Calculated properties

Compound, Space group, Theory, Remark, Heat of formation [eV per atom]
GaAlNP, Pmm2, PBEsol, -, -0.5
TiMo, Pm-3m, r2SCAN, -, 0.0
LaSc3As4, Pm-3m, r2SCAN, doubtful: it includes the strain energy of another functional's geometry, -1.5
W3Ag, Pm-3m, PBE, -, 0.5
Sc2GaC2, I4/mmm, r2SCAN, -, -0.5
HfZr3Al2C2, P3m1, PBE, -, -0.7
TiNb2N3, P-6m2, PET-OMAD-S (machine-learned potential), -, -1.5
CaMg3O4, Pm-3m, PBEsol, -, -2.7
W3Ta, P42/mmc, PBEsol, -, 0.1
InGaBAs3, Imm2, revTPSS, doubtful: it includes the strain energy of another functional's geometry, 0.1
InGaTe2, P4/mmm, PBEsol, -, -0.2
TaWGe, P3m1, vdW-DF-cx, -, 0.3